Ce2InGe2 in P4/mbm was studied in r2SCAN meta-GGA, where its net moment equals 0.00 μB per atom.